Computed values

MgZnGa₂Al₂Te₂Se₆ (space group P-3m1) was studied in r2SCAN+rVV10, where its modulus of rigidity (G) equals 19 GPa and its Young's modulus E equals 49 GPa.
Sr₅NiCu₄ (space group Cmcm) was studied in DFT-r2SCAN, where its incompressibility equals 28 GPa.